Calculated properties

With r2SCAN+rVV10, we obtain for the band of the wag of SH2 bonded to Zn (mixed with the rock of SH2 bonded to Zn; the lower in wavenumber of 2 such; one mode per cell) at the reacting site after the step S-H* + HfCl4 → S-HfCl3* + HCl on zinc-blende ZnS(110), with one H2S for each top Zn, a third of them split into SH and H (1.2 nm² cell) (remark: not checked against measurements; the product may have lower forms) an infrared intensity I<sub>⊥</sub> (per cell, field perpendicular to the surface plane) of 6.1 km/mol.

Calculations on the band of the antisymmetric N-C stretch of CH3 bonded to N (mixed with the rock of CH3 bonded to C; 2 modes per cell) at the reacting site after the step O-H* + Mo(NtBu)2(NMe2)2 → O-Mo(NtBu)2(NMe2)* + HNMe2 on α-cristobalite SiO2(101) with 4.9 single silanols per nm² (1.6 nm² cell) with r2SCAN+rVV10 (remark: not checked against measurements; the product may have lower forms) yield an infrared intensity I<sub>⊥</sub> (per cell, field perpendicular to the surface plane) of 1.2 km/mol.

Calculations on the band of the symmetric Si-Cl stretch of Cl bonded to Si (mixed with the motion of the slab's own bonds; Si-Si stretch of Si bonded to three Cl and Si; the lower in wavenumber of 2 such; one mode per cell) at the reacting site after the step SiCl4(g) → SiCl3* + Cl* (at two bonded surface atoms (bare Si and bare Si)) on H-terminated Si(110) (apart from the reaction site) (1.3 nm² surface cell) with DFT-PBEsol (remark: not checked against measurements; the product may have lower forms; less sure, as it couples to atoms that were held) yield an infrared intensity I<sub>⊥</sub> (per cell, field perpendicular to the surface plane) of 2.7 km/mol.

With rev-vdW-DF2, we obtain for the band of the skeletal bend at CH bonded to two C and two Mo (the lower in wavenumber of 2 such; 2 modes per cell) at the reacting site before the step C5H5* → C5H4* + H* (earlier: Cp is adsorbed alone) on bare Mo(110) (1.1 nm² cell) (remark: not checked against measurements) an infrared intensity I<sub>⊥</sub> (per cell, field perpendicular to the surface plane) of 0.0 km/mol.

With DFT-PBEsol, we obtain for the band of the Ga-O stretch of OH bonded to Ga (the lower in wavenumber of 2 such; one mode per cell) at the reacting site before the step O-H* + Si(OEt)4 → O-Si(OEt)3* + EtOH on amorphous InGaZnO4 with 6.9 OH per nm² (1.2 nm² cell) (remark: not checked against measurements; one small patch, and a learned potential made the glass) an infrared intensity I<sub>⊥</sub> (per cell, field perpendicular to the surface plane) of 25 km/mol.

With r2SCAN+rVV10, we obtain for the band of the Hf-N stretch of N bonded to two C and Hf (mixed with the rock of CH3 bonded to N; one mode per cell) at the reacting site after the step Hf(NMe2)4 → Hf(NMe2)3* + NMe2* on bare GaN(10-10) (1.0 nm² cell) (remark: not checked against measurements; the product may have lower forms) an infrared intensity I<sub>⊥</sub> (per cell, field perpendicular to the surface plane) of 19 km/mol.

With rev-vdW-DF2, we obtain for the band of the antisymmetric N-H stretch of weakly hydrogen-bonded NH2 bonded to Si (3 modes per cell) at the reacting site before the step N-H* + Si(nPr)(OMe)3 → N-Si(nPr)(OMe)2* + MeOH on β-Si3N4(0001) with 6.0 NH2 and 6.0 NH per nm² (1.5 nm² cell) (remark: not checked against measurements) an infrared intensity I<sub>⊥</sub> (per cell, field perpendicular to the surface plane) of 11 km/mol.

With r2SCAN+rVV10, we obtain for the band of the antisymmetric deformation of CH3 bonded to Si (6 modes per cell) at the reacting site before the step Cl* + SiMe3* → SiMe3Cl (earlier: SiMe3Cl dissociates at its bond to Cl) on bare Ir(111) surface (1.0 nm² surface cell) (remark: not checked against measurements) an infrared intensity I<sub>⊥</sub> (per cell, field perpendicular to the surface plane) of 2.5 km/mol.

With DFT-PBEsol, we obtain for the band of the rock of CH3 bonded to C (mixed with the N-C stretch of CH2 bonded to C and N; C-C stretch of CH3 bonded to C; the 2nd highest in wavenumber of 3 such; one mode per cell) at the reacting site after the step Hf(NEtMe)4 → Hf(NEtMe)3* + NEtMe* on bare buckled-dimer Ge(100)-p(2×2) surface (1.3 nm² surface cell) (remark: not checked against measurements; another conformer than in r2SCAN+rVV10; the product may have lower forms) an infrared intensity I<sub>⊥</sub> (per cell, field perpendicular to the surface plane) of 4.9 km/mol.

Calculations on the band of the bend of SiH bonded to three Rh (2 modes per cell) at the reacting site before the step SiH3* → SiH2* + H* (earlier: SiH4 dissociates at its bond to H) on bare Rh(111) surface (1.0 nm² surface cell) with r2SCAN+rVV10 (remark: not checked against measurements; two H had left the Si atom beforehand, which the equation doesn't show) yield an infrared intensity I<sub>⊥</sub> (per cell, field perpendicular to the surface plane) of 0.0 km/mol.

Calculations on the band of the O-H stretch of weakly hydrogen-bonded OH bonded to three La (the lower in wavenumber of 2 such; one mode per cell) at the reacting site after the step O-H* + HfCl4 → O-HfCl3* + HCl on hydroxylated (0001) surface of hexagonal La<sub>2</sub>O<sub>3</sub> with 10.0 OH groups per square nanometer (1.2 nm² surface cell) with r2SCAN+rVV10 (remark: not checked against measurements; one of several forms of this termination; the product may have lower forms) yield an infrared intensity I<sub>⊥</sub> (per cell, field perpendicular to the surface plane) of 25 km/mol.

With r2SCAN+rVV10, we obtain for the band of the bend of NH bonded to three Ti (9 modes per cell) at the reacting site after the step N-H* + MoO2Cl2 → N-MoO2Cl* + HCl on TiN(111), with a full layer of NH in the places of the next N (0.9 nm² cell) (remark: not checked against measurements; an idealized termination; the product may have lower forms) an infrared intensity I<sub>⊥</sub> (per cell, field perpendicular to the surface plane) of 14 km/mol.